{"compound": "C on Si's site near the interface of SiO2 on 4H-SiC(1-100)", "system": "1.1 Å into the 4H-SiC from interface 1, at a site bonded to 3 C + 1 O", "method": "TASK", "remark": "one site in one model; one charge is only metastable; the same calculation in HSE06 missed its lab check", "ε(+1/0) − E_VBM, 4H-SiC [eV]": -0.38, "ε(0/-1) − E_VBM, 4H-SiC [eV]": 2.99, "ε(0/-2) − E_VBM, 4H-SiC [eV]": 3.01, "ε(-1/-2) − E_VBM, 4H-SiC [eV]": 3.03}